{"compound": "Al3Mg4AgBa2", "space_group": "P-4m2, tetragonal", "method": "HSEsol", "atomic volume [Å³/atom]": 26.9}
{"compound": "Al2ScGaN4", "space_group": "I-4m2, tetragonal", "method": "vdW-DF3-opt1", "atomic volume [Å³/atom]": 9.5}